C-decorated (202̄1)[12̄10] symmetric tilt grain boundary in hcp Ru, areal solute density 1.39 atoms/nm² / RPBE (remark: the same calculation in r2SCAN missed its lab check) / minimum segregation energy over all sites, relative to the most stable bulk Ru site (negative if bound): -1.15 eV